## CaAg (Cmcm)
DFT-LDA results
density of states N(E) averaged over approximately E_F ± 0.2 eV: 0.559 states/eV per atom
Fermi velocity averaged over the Fermi surface: 5.542 10⁵ m/s

## LuScPCl (R3m), (11-20) surface, 3.8 Å film
GGA-PBEsol results
density of states N(E) averaged over approximately E_F ± 0.2 eV: 0.694 states/eV per atom

## La2AuZn (110) (No. 123), t_film = 8.0 Å
GGA-PBE results
density of states N(E) averaged over approximately E_F ± 0.2 eV: 1.092 states/eV per atom

## 2H-TaS2 (P63/mmc), sheet, 2 layers
rev-vdW-DF2 results
density of states N(E) averaged over approximately E_F ± 0.2 eV: 0.753 states/eV per atom